Calculated properties

ScAl2InN4 in R-3m by GGA-PBE (remark: doubtful: it includes the strain energy of another functional's geometry) → energy relative to the composition-weighted average of Sc3InN4 and Al3InN4 in their R-3m forms 25.53 meV atom⁻¹